Simulation summary

1. Ti3MoC4 (space group I4/mmm): r2SCAN unscreened plasma energy of free electrons 4.78 eV, least unscreened plasma energy over polarisations 3.52 eV, lowest plasmon 12.44 eV, sunlight absorbed by an opaque piece 48 %, daylight through a 10 nm film 30 %, width of hyperbolic range 0.00 eV
2. La3Ni3Sb4 (space group I-43d): r2SCAN unscreened plasma energy of free electrons 1.33 eV, lowest plasmon 14.40 eV, sunlight absorbed by an opaque piece 55 %, daylight through a 10 nm film 30 %, mean interband ε2 from 800 to 2500 nm 18
3. CaZrIr<sub>2</sub> (space group P4/mmm): r2SCAN unscreened plasma energy of free electrons 5.28 eV, least unscreened plasma energy over polarisations 4.95 eV, lowest plasmon 12.34 eV, plasmonic quality −ε1/ε2 at 633 nm 0.37, sunlight absorbed by an opaque piece 40 %, daylight through a 10 nm film 36 %
4. LaCu2Sn2 (space group C2/m): r2SCAN unscreened plasma energy of free electrons 4.62 eV, least unscreened plasma energy over polarisations 3.97 eV, lowest plasmon 13.00 eV, sunlight absorbed by an opaque piece 45 %, daylight through a 10 nm film 23 %, width of hyperbolic range 0.00 eV